First-principles data

crystal  space group  case  functional  remark  result
amorphous form of In2O3  -  In atom (bonded to 5 O; 3.18 Å from the defect) at interstitial H (charge +1; as a hydroxyl; nearest metals In at 2.6 Å, In at 2.8 Å, In at 2.9 Å, In at 3.2 Å and In at 3.3 Å)  r2SCAN meta-GGA  such values missed their lab check, which had only other elements; a learned potential made the glass; the sign means little, as η is near 1  quadrupole coupling C_Q of ¹¹⁵In -172 MHz; field-gradient asymmetry η 0.92
pristine ruthenium (0001) substrate  -  Cl atom (bonded to 3 Ru of the surface) of reacted WOCl4 (split into Cl3OW (on Ru) and Cl (on Ru)), at a coverage of 0.99/nm²  r2SCAN on r2SCAN+rVV10 geometries  other products may be lower  Bader charge of Cl (ground state) -0.45 e; Bader charge of Cl (with the core hole, counting its charge) -0.02 e; adsorbate's gain of Bader electrons with the core hole (which overstates the charge transfer) 0.65
amorphous ternary oxide containing gallium and zinc in a mole ratio of 1 to 2  -  Zn atom (bonded to 5 O at 1.98 to 2.30 Å), defect-free quenched configuration #1  r2SCAN with semicore states  such values missed their lab check; a learned potential made the glass; the sign means little, as η is near 1  quadrupole coupling C_Q of ⁶⁷Zn -14.9 MHz
breakdown of AlH(CH3)2 already adsorbed on Al/Rh-terminated RhAl(110) into AlH(CH3)* and CH3*  -  -  RPBE//rev-vdW-DF2  only an estimate, as no saddle converged  energy of the transition state relative to the gas-phase reactant -1.31 eV
a-Si3N4 with 4.3 NH2/nm² and 4.3 NH/nm²  -  reaction N-[C3H7Cl2Si]* + Hf(NMe2)4 → N-Hf(NMe2)3* + [C3H7Cl2Si]NMe2 (Hf(NMe2)4 = tetrakis(dimethylamido)hafnium) at a full inhibitor layer of trichloro(propyl)silane (bound by Si(nPr)Cl3 + H* → SiC3H7Cl2* + HCl; 2.6 per nm²), less one molecule per cell,, in-plane cell area 1.16 nm²  ωB97M-V//r2SCAN+rVV10  not checked against measurements; its edge-sharing tetrahedra may be unusually reactive; one patch of a glass that a learned potential made; the separated products may be too high; the slab has a lower form  reaction energy (from the separated reactants to the separated products) -0.09 eV
the gas-phase ion-pair formation e⁻ + Ti(SiH3)4 → Ti(SiH3)3⁺ (rearranged) + SiH3⁻ + e⁻  -  -  CCSD(T)//ωB97X-D3(BJ)  not checked against measurements  thermochemical threshold energy at 0 K 6.20 eV
one Na atom on suspended single-layer h-BN with a 21.8° tilt GB made of 5-7 rings, B-B bonded  -  -  HSE06+rVV10 on r2SCAN+rVV10 geometries  not checked against measurements  barrier to pass through the sheet from where it lands (from above) 6.12 eV; barrier to pass through the sheet from where it lands (from below) 6.00 eV
IGZO  P2/m, No. 10  defect pair of a Hf-for-In substitution and a Li-for-Zn substitution, cation-ordered structure, lowest-energy configuration for each charge state  HSEsol  the supercell may bias an open shell's anisotropy; not checked against measurements  slope of the formation energy with tensile biaxial strain in the (001) plane (charge +1, Fermi level at the valence band top) 29 meV/%; slope of the formation energy with tensile strain under uniaxial stress along [100] (charge +1, Fermi level at the valence band top) -7 meV/%